| Compound | Space group | Theory | Remark | Result |
|---|---|---|---|---|
| Na$_2$LaBiSe$_4$ | P2/m, No. 10 | r²SCAN | - | hole effective mass (harmonic mean over directions) 0.502 m0 |
| FrAu$_2$CuS$_2$ | C2/m, No. 12 | r²SCAN | - | hole effective mass (harmonic mean over directions) 0.549 m0 |
| SnPbTi$_2$O$_6$ | I4mm, No. 107 | r²SCAN | - | hole effective mass (harmonic mean over directions) 0.673 m0; maximum zone-centre vibrational frequency of the computational cell 845.8 cm⁻¹; excess enthalpy over a mechanical mixture of P4mm PbTiO$_3$ and P4mm SnTiO$_3$ -3.310 meV/atom |
| LiBeP | R$\bar{3}$m, No. 166 | r²SCAN | - | hole effective mass (harmonic mean over directions) 0.345 m0 |
| MgGa$_2$SeS$_2$Te | P1, No. 1 | PBEsol+D3(BJ) | doubtful | hole effective mass (harmonic mean over directions) 0.415 m0 |
| ordered Cd$_{0.6}$Zn$_{0.4}$Se$_{0.4}$Te$_{0.6}$ | R3m, No. 160 | LMBJ | - | hole effective mass (harmonic mean over directions) 0.429 m0 |
| Ga$_2$SSe$_2$ | I4$_1$md, No. 109 | r²SCAN+rVV10 | - | hole effective mass (harmonic mean over directions) 0.426 m0 |
| Ba2PbS3 | P-3m1 | SCAN+rVV10 | doubtful | hole effective mass (harmonic mean over directions) 0.932 m0 |
| Li₂RaPbSe₄ | #121 | GGA-PBEsol | - | hole effective mass (harmonic mean over directions) 0.724 m0; VRH shear modulus G 15.20 GPa; Young's modulus E in the Hill approximation 39.47 GPa; C11 56.99 GPa; C12 29.02 GPa |
| LuWN$_3$ | R3c, No. 161 | GGA-PBEsol | doubtful | hole effective mass (harmonic mean over directions) 0.805 m0 |
| La$_2$Si$_2$O$_7$ | C2/m, No. 12 | vdW-DF3-opt2 | doubtful | hole effective mass (harmonic mean over directions) 2.332 m0 |
| SrZrAs$_2$O$_8$ | C2/m, No. 12 | r²SCAN+D3(BJ)-ATM | doubtful | hole effective mass (harmonic mean over directions) 4.519 m0 |
| Cd$_2$MgZn$_3$S$_2$Se$_4$ | P1, No. 1 | WC | - | hole effective mass (harmonic mean over directions) 0.324 m0; excess enthalpy over a mechanical mixture of Imm2 CdZn$_2$SSe$_2$ and Imm2 CdMg$_2$SSe$_2$ 1.081 meV/atom |
| KNaTeBr2Cl4 | C2 | GGA-PBEsol | doubtful | hole effective mass (harmonic mean over directions) 2.733 m0 |
| Cs$_2$KMoBr$_3$F$_3$ | Fmm2, No. 42 | r²SCAN | doubtful | hole effective mass (harmonic mean over directions) 6.346 m0 |
| Bi$_4$AsPSe$_3$S | Cm, No. 8 | HISS | - | hole effective mass (harmonic mean over directions) 0.260 m0 |